We ran DFT (PBEsol) on the band of the O-H stretch of weakly hydrogen-bonded OH bonded to Hf and Si (one mode per cell) at the reacting site after the step O-Hf(OMe)3* + H2S → O-Hf(OMe)2(SH)* + MeOH (earlier: Hf(OMe)4 monomer binds at O-H and loses OMe as MeOH) on α-cristobalite SiO$_2$(101) slab bearing 4.9 single silanols (≡Si-OH) per square nanometer of surface (lateral cell size 1.6 nm²) (remark: such values missed their lab check in r2SCAN+rVV10; the product may have lower forms) and found that its harmonic wavenumber is 3315 cm-1. When aqueous Mo-O scission with HF$_2$⁻ as the etching species (MoO$_2$(OH)-OMoO$_2$OH cluster for MoO$_3$) (no further explicit waters, etchant at 1 mol/L, an alternative to the lowest path found, a path on which the metal first binds the new group) is calculated with PBE0-D3(BJ)/SMD//B3LYP-D4 (remark: this method missed its lab check; the metal has fewer neighbors than in many solids, so may react far more easily than its film; the metal may hold too few waters; with so few waters the barrier may be far off; ωB97M-V's barriers on metals are below measured ones; forms with a further bridge, which can be much lower, were left out), the Gibbs energy barrier at 25 °C (largest rise from the reactants or any minimum reached first) is 27.3 kJ/mol. When the band of the Si-N stretch of NH2 bonded to Si (mixed with the motion of the slab's own bonds; 2 modes per cell) at the reacting site after the step N-H* + RuCp2 → N-Ru(C5H5)* + CpH on (0001) surface of β-Si$_3$N$_4$ bearing 6.0 NH$_2$ and 6.0 NH per square nanometer (lateral cell size 1.5 nm²) is calculated with r2SCAN+rVV10 (remark: such values missed their lab check in r2SCAN+rVV10; the product may have lower forms), the harmonic wavenumber of the band's lowest mode is 855 cm-1 and the harmonic wavenumber of the band's highest mode is 865 cm-1. When a Si atom (bonded to 1 H at 1.57 Å, 2 O at 1.61 to 1.67 Å and 1 Zr at 2.83 Å; bonded to the added H; 0.2 Å into the amorphous SiO2 from the interface) at an O vacancy with added H (charge -1; 0.3 Å into the amorphous SiO2 from the interface) in a stack of orthorhombic Hf$_{0.5}$Zr$_{0.5}$O$_2$(100) film on an amorphous SiO$_2$ substrate is calculated with PBEsol ΔSCF on HSE06 geometries (remark: atoms' shifts narrowly missed their lab check; one small model of the interface; the alloy is an ordered stand-in; atoms move off their sites; the frozen core made Si's shifts 12% too large in test molecules), the core-level Si 2p binding-energy shift (relative to the same atom without the defect) is -2.05 eV, the initial-state part of the Si 2p shift (relative to the same atom without the defect) is -1.39 eV and the final-state (screening) part of the Si 2p shift (relative to the same atom without the defect) is -0.66 eV. We ran r2SCAN meta-GGA on O incorporated on the S sublattice paired with P incorporated on the S sublattice in 2H-molybdenum disulphide [P6$_3$/mmc, no. 194] (2H polytype, at the measured lattice, charge -1, C3v symmetry, local vibrational mode: the 2nd highest of 3, 2-fold degenerate) (remark: may lie within the host's longitudinal optical band) and found that its share of the mode's kinetic energy (on the defect's O) is 0.87, its share of the mode's kinetic energy (on a Mo 2.06 Å from the defect's O, the highest in share of 3 such) is 0.04, its share of the mode's kinetic energy (on a Mo 2.06 Å from the defect's O, the 2nd highest in share of 3 such) is 0.03 and its share of the mode's kinetic energy (on a Mo 2.06 Å from the defect's O, the 3rd highest in share of 3 such) is 0.03. We ran r2SCAN+rVV10//rev-vdW-DF2 on OOH on Mo(110) with 10.7 preadsorbed O atoms per nm² (simulation cell of 1.12 nm² in the surface plane) (remark: the same calculation in rev-vdW-DF2 missed its lab check on clean surfaces; a bond is so stretched that an adsorbate may be little more than its pieces; a pose with a barely broken bond is lower; includes a transfer of charge that depends on the cell, and is probably overstated; an adsorbed state may be short-lived; the layer has a lower arrangement that the search missed) and found that its formation energy (against H2O(g) and H2(g)) is 2.00 eV. We ran optB86b-vdW on a bilayer of GaSe-type Ga2SeTe (Se-Ga-Ga-Te from the bottom) on SnSe2 in AbC BccB stacking (registry given bottom first, anions in caps, strained to a shared lattice constant a) (remark: not checked against measurements; rough, as the gap is nearly or fully closed; sensitive to the choice of valence shells) and found that its energy relative to AbC AbbA stacking is 12.31 meV per unit cell and its interlayer spacing between the facing atomic planes is 3.113 Å. We ran CCSD(T)//ωB97X-D3(BJ) on the gas-phase ligand exchange SnH3(CH3) + AlH3 → SnH4 + AlH2(CH3) (remark: not checked against measurements) and found that its reaction enthalpy at 298 K is -16.3 kJ/mol. When O-vacancy defect near the interface between Si$_4$O$_5$N$_2$ and Si(001) (0.8 Å into the amorphous Si4O5N2 from interface 1, total charge 0, reaction: among the atoms of Si-Si + HF, a step that breaks F-H and forms Si-F and Si-H) is calculated with r2SCAN meta-GGA (remark: one path at one site in one model; a more direct path may be much lower; an end point may not be fully relaxed; may include a change elsewhere in the stack; more than one step, with one saddle converged; the path dips below its end; the products have a lower arrangement; not checked against measurements), the reverse barrier is 3.12 eV. We ran r2SCAN meta-GGA on Sb on Ru's site in amorphous Ru72B28 (mean over sites) (remark: this method missed its lab check; a learned potential made the glass; some hops differ from the host atom's; only 1 site gave a value; sites were chosen for an easy hop of the host's atom) and found that its activation energy of the vacancy hop relative to Ru's own (barrier difference less binding) is -1.37 eV. When the dissociation of adsorbed N$_2$O into adsorbed N$_2$ and O on the Rh(111) surface precovered with 1.9 MeCp ligands per nm² (simulation cell of 1.57 nm² in the surface plane) is calculated with harmonic transition-state theory on RPBE//rev-vdW-DF2, the log10 of the backward rate constant in s⁻¹ (300 °C, per site at unit coverages) is -9.2 and the log10 of the reaction probability per collision from the gas (300 °C, if the layer doesn't block it) is -4.7. We ran RPBE on r2SCAN geometries on the recoil ejection of O from the surface of monoclinic ZrO$_2$(001) fluorinated with 7.5 bridging F/nm² (O recoil perpendicular to and away from the surface, site 1.75 Å below the outermost atom, 3 O–Zr surface bonds, cell area 1.07 nm², 0 K) (remark: not checked against measurements) and found that its frozen-atom removal energy (to take neutral O far away with every atom frozen) is 8.91 eV. We ran DD-PBE0 on HSE06 geometries on Hf incorporated on the Al sublattice paired with Sc incorporated on the Al sublattice in wurtzite aluminum nitride [P6$_3$mc, no. 186] (charge -1, spin 1, about Cs symmetry, nucleus: Al with 4 N at 1.87 to 1.92 Å, 4.63 Å from the atom with the most spin) and found that its net spin on the atom (in its Voronoi cell) is 0.010 electrons. When the reaction HF(g) → F(surface) + 1/2 H2(g) on F-covered Ir(100) at a coverage of 3.4 F atoms/nm², starting from the clean surface (lateral cell area of 1.18 nm²) is calculated with r2SCAN+rVV10 (remark: this method missed its lab check), the mean reaction energy (from zero up to this coverage) is -0.26 eV. When a normally bonded Si-Si pair close to the interface in SiO$_2$-on-Si(001) model 2 (1.9 Å into the Si from interface 1, total charge 0, reaction: Si-Si + HCl → Si-Cl + H-Si) is calculated with r2SCAN meta-GGA (remark: one path at one site in one model; not checked against measurements), the forward barrier is 0.80 eV, the reverse barrier is 1.36 eV and the reaction energy (final less initial state) is -0.56 eV. We ran HISS on an unsaturated bond on a Si atom bonded to three other Si atoms, close to the interface of HfO$_2$ on Si(001) (0.7 Å into the Si from interface 2, the lower (001) face of Si against HfO2, total charge 0, reaction: Si-H → bare Si + H on a nearby anion) (remark: one path at one site in one model; the same calculation in HSE06 missed its lab check) and found that its forward barrier is 1.46 eV.